Cu3MgCd2P4 in P-42m by LDA (remark: doubtful: it includes the strain energy of another functional's geometry) → energy of mixing from Cu3Cd3P4 and Cu3Mg3P4 in the P-43m structure 1.452 meV/atom